DFT results

rev-vdW-DF2//r²SCAN+rVV10 predicts that the etch step (*Ge)GeF3 + F2(g) → *GeF + GeF4(g) (F2 breaking the last Ge-Ge back bond; once the site has reacted with 2 F2) on F-terminated Ge(100)-(2×1) (one F per dimer atom) (1.28 nm² surface cell) (remark: not checked against measurements; may include the relief of strain in an etched pit) has a net energy change from isolated reactants to isolated products of -5.11 eV. DD-RSH-CAM gives a W atom occupying a Ge lattice site ($\mathrm{W_{Ge}}$) in ordered GeSe$_{0.25}$S$_{0.75}$ (P-1, No. 2) (ordered-alloy cell, site 2i, S coordination number 3, mean interatomic distance to these S atoms 2.44 Å) a nearest-neighbour W–S distance, charge state -2 of 2.42 Å and a Δr(W) from the lattice site, q = -2 of 0.84 Å. LAK on r²SCAN geometries predicts that a Zn atom (bonded to 5 O; 3.76 Å from the defect) at an O vacancy holding one H (charge +1; as H on metal; the missing O was bonded to 1 In, 1 Ga and 2 Zn; nearest metals Ga at 1.9 Å, Zn at 2.3 Å, In at 2.5 Å, Zn at 2.6 Å and Ga at 3.2 Å) in amorphous oxide with a metal composition of In:Ga:Zn = 3:2:1 (remark: such values missed their lab check; a learned potential made the glass; includes a lasting rearrangement of the glass) has a ⁶⁷Zn quadrupole coupling constant (C_Q) of -8.2 MHz. PBEsol on rescaled r²SCAN geometries gives a single C atom inserted into amorphous Ti$_{47}$N$_{33}$O$_{20}$ (not ZPE-corrected, mean across cells) (remark: not checked against measurements; an unconverged hop may be higher; the chain of hops may not join up in DFT; for H in metallic glasses such barriers are mostly above the measured ones; a learned potential made the glass) an activation energy for carbon permeation per atom, relative to diamond of 3.57 eV. harmonic transition-state theory on rev-vdW-DF2 gives the reaction Rh(MeCp)(chd)* → Rh(cyclo[C(CH2)CHCHCHCH])(chd)* + H* on Rh(211) precovered with 1.7 (MeCp) per nm² (1.78 nm² cell, chd: 1,3-cyclohexadiene) (remark: this method missed its lab check on clean surfaces' barriers; an adsorbed state may be short-lived; the layer has a lower arrangement that the search missed; may be too fast, as any rise to the separated fragments isn't counted) a base-10 logarithm of the forward reaction rate constant in s⁻¹ at 200 °C of 7.8, a base-10 logarithm of the forward reaction rate constant in s⁻¹ at 300 °C of 8.7 and a base-10 logarithm of the forward reaction rate constant in s⁻¹ at 400 °C of 9.3. r²SCAN on HSE06 geometries predicts that Si on Hf's site next to Ti on Hf's site in monoclinic HfO2 (P21/c) (charge +1, spin 1/2, about C1 symmetry, nucleus: Hf with 7 O at 2.01 to 2.35 Å, 2.35 Å from the atom with the most spin) (remark: a lower, rearranged state exists) has a N↑ − N↓ in the atom's Voronoi cell of -0.012 electrons. r²SCAN gives a Zn atom (bonded to 4 O; 3.21 Å from the defect) at interstitial H (charge -1; as a hydroxyl; nearest metals Zn at 2.6 Å, In at 2.7 Å, Ga at 2.8 Å, Zn at 2.8 Å and In at 2.8 Å) in amorphous In-Ga-Zn oxide (In:Ga:Zn = 5:1:6) (remark: not checked against measurements; a learned potential made the glass; it may ionize in a larger cell; metals trap two of the electrons, and in HSE06 such forms are almost never as stable as charge +1; without the cell's charged background, about 0.2 eV higher per unit of positive charge; with the core hole its sign may differ) a Zn 1s binding energy shift in the initial-state approximation, relative to the Zn mean in the pristine film of 0.36 eV and a defect-induced initial-state shift in the Zn 1s binding energy of the same atom of 0.09 eV. LDA predicts that polar o-ZrO$_{2}$ with 6.25% of the cations replaced by Er and 1.56% of the O sites left vacant as compensation ((001) film, ε$_{xx}$ = ε$_{yy}$ = +2%, single SQS cell (Zr$_{30}$Er$_{2}$O$_{63}$), lowest unconstrained switching pathway found, 32 f.u. switched) (remark: not checked against measurements; the path passes a structure below both polar states; its saddle is one of uniform reversal) has a polarization switching barrier of 15.3 meV per formula unit. r²SCAN-D4//ωB97X-D3(BJ) predicts that the pre-reactive complex of the abstraction Nb(CH$_{3}$)$_{3}$Cl$_{2}$ + H → Nb(CH$_{2}$)(CH$_{3}$)$_{2}$Cl$_{2}$ + H$_{2}$ in the gas phase (in the doublet electronic state) (remark: not checked against measurements) has a relative enthalpy at 298 K (vs. separated reactants) of -2.3 kJ/mol. r²SCAN gives an O atom (bonded to 3 Ga; 2.53 Å from the defect) at an O vacancy with one H 2.5 Å away (charge -1; as H on metal; the missing O was bonded to 3 Ga; the metals nearest to the vacant site are Ga at 1.1 Å, Ga at 1.6 Å, Ga at 2.5 Å, Ga at 3.1 Å and Ga at 3.4 Å) in amorphous Ga$_{2}$O$_{3}$ (remark: not checked against measurements; a learned potential made the glass; metals trap two of the electrons; without the cell's charged background, about 0.2 eV higher per unit of positive charge; with the core hole its sign may differ) an O 1s binding energy shift in the initial-state approximation, relative to the O mean in the pristine film of -0.63 eV and a defect-induced initial-state shift in the O 1s binding energy of the same atom of -0.76 eV. PBEsol on r²SCAN geometries gives a Pt atom occupying a N lattice site ($\mathrm{Pt_{N}}$) in TaN (tantalum nitride) (P-6m2, No. 187) (chemical potentials bounded by the elemental phases or spontaneous vacancy formation, competing compounds not considered) (remark: not checked against measurements) a heat of solution of bulk platinum at the Ta-rich limit of 7.54 eV and a heat of solution of bulk platinum at the N-rich limit of 10.20 eV. r²SCAN ΔSCF gives an O atom (bonded to 2 Zr at 2.14 to 2.18 Å and 2 Hf at 2.18 to 2.19 Å; 2.8 Å from the defect's centre; 4.3 Å into the orthorhombic Hf0.5Zr0.5O2 from the electrode's outer plane that the polarization points towards) at an O vacancy (1.5 Å outside the electrode's outer plane that the polarization points towards) in a stack of TiN(111)/o-Hf$_{0.5}$Zr$_{0.5}$O$_{2}$/TiN(111) heterostructure with extra O at an areal density of 5.6 nm⁻² (remark: atoms' shifts narrowly missed their lab check; one small model of the interface; the oxide has a head-to-head domain wall; includes a wider rearrangement of the stack; atoms move off their sites; the shift's zero is unsure by a few tenths of an eV) an O 1s core-level binding-energy shift relative to the mean line 3 to 5.5 Å from the metal in the defect-free orthorhombic Hf$_{0.5}$Zr$_{0.5}$O$_{2}$ of -0.08 eV.